RbHCl in P2_1/c was studied in r2SCAN+rVV10, where its ΔEf equals -1.47 eV atom⁻¹.
Ca3Ru2O7 in P2/c was studied in DFT (r2SCAN), where its ΔEf equals -2.24 eV atom⁻¹.
Within DFT (r2SCAN), Ti2PtN in Cmcm is found to have a ΔEf of -1.45 eV atom⁻¹.
VCr5Si2 in P-4m2 was studied in DFT (r2SCAN), where its ΔEf equals -0.24 eV atom⁻¹.
KNbI6 in F-43m was studied in r2SCAN+rVV10, where its ΔEf equals -0.75 eV atom⁻¹.
Within DFT (r2SCAN), TiMoN in P4/nmm is found to have a ΔEf of -1.18 eV atom⁻¹.
Within r2SCAN+U, KCu2UBr8 in P-1 is found to have a ΔEf of -1.12 eV atom⁻¹.
Ra3Yb4O9 in R32 was studied in DFT (r2SCAN), where its ΔEf equals -3.16 eV atom⁻¹.